First-principles data

Within SCAN+rVV10, Bi2In2Te5S (Pm) is found to have an average volume per atom of 31 Å^3/atom.
Within r2SCAN, SrOs2O6 (P-31m) is found to have an average volume per atom of 14 Å^3/atom.